First-principles data

crystal	case	functional	remark	result
polar orthorhombic (Pca21) ZrO2 with Ba on 6.25% of the cation sites and compensating vacancies on 3.12% of the O sites	clamped to the polar phase's (001) plane at 0% biaxial strain, in its own lowest orientation, one quasi-random Zr30Ba2O62 cell	r2SCAN+rVV10	-	effective coordination number of Ba 6.8; mean bond length of Ba 2.612 Å; effective coordination number of Zr 6.5; mean bond length of Zr 2.140 Å; effective coordination number of O 3.2; mean bond length of O 2.140 Å
perovskite superlattice with SrZrO3 and BaZrO3 layered parallel to the (111) plane	3 cation planes alternating with 1, P21 cell under zero external stress	r2SCAN+rVV10	not checked against measurements	effective coordination number of Ba 10.2; largest displacement of Ba from its ideal site 0.06 Å; mean bond length of Zr 2.098 Å; shortest bond of Zr 2.086 Å; effective coordination number of Zr 6; largest displacement of Zr from its ideal site 0.04 Å